According to vdW-DF-C09, beta-anhydrous magnesium chloride has an elastic tensor component C44 of 8.92 GPa and a Poisson's ratio ν_H in the Hill approximation of 0.248.

According to MACE-MPA-0 (machine-learned potential), In5Ga3N8 (space group No. 81) has an elastic tensor component C44 of 85.05 GPa, a Poisson's ratio ν_H in the Hill approximation of 0.300, a Vickers hardness (empirical model) of 8.886 GPa, a polycrystalline longitudinal sound velocity of 5.633 km/s, a polycrystalline shear wave velocity of 3.010 km/s and a Debye temperature from elastic constants of 412.3 K.

At the PET-OMat-S (machine-learned potential) level, CoPtNi (space group No. 107) shows an elastic tensor component C44 of 124.1 GPa, a Poisson's ratio ν_H in the Hill approximation of 0.283, a polycrystalline longitudinal sound velocity of 4.841 km/s, a polycrystalline shear wave velocity of 2.663 km/s and a Debye temperature from elastic constants of 379.8 K.

According to rigid-ion Morse (force field), Ba2ZrSnO6 (space group No. 123) has an elastic tensor component C44 of 89.41 GPa, a Poisson's ratio ν_H in the Hill approximation of 0.254, a polycrystalline longitudinal sound velocity of 6.658 km/s, a polycrystalline shear wave velocity of 3.824 km/s and a Debye temperature from elastic constants of 519.6 K.

At the SevenNet-0 (machine-learned potential) level, ScTiBiAlO6 (space group No. 146) shows an elastic tensor component C44 of 40.60 GPa and a largest normal-mode wavenumber at the simulation cell's Brillouin-zone center of 577.8 cm-1.

According to SevenNet-0 (machine-learned potential), Sc2BiAlO6 (space group No. 146) has an elastic tensor component C44 of 61.91 GPa, a Poisson's ratio ν_H in the Hill approximation of 0.324, a polycrystalline longitudinal sound velocity of 6.362 km/s, a polycrystalline shear wave velocity of 3.249 km/s and a Debye temperature from elastic constants of 471.4 K.

At the SevenNet-0 (machine-learned potential) level, Na2FeCdAs2 (space group No. 115) shows an elastic tensor component C44 of 7.60 GPa.

At the MACE-MPA-0 (machine-learned potential) level, SrZn2AsSb (space group No. 156) shows an elastic tensor component C44 of 12.56 GPa, a Poisson's ratio ν_H in the Hill approximation of 0.329, a polycrystalline longitudinal sound velocity of 3.647 km/s, a polycrystalline shear wave velocity of 1.842 km/s and a Debye temperature from elastic constants of 209.0 K.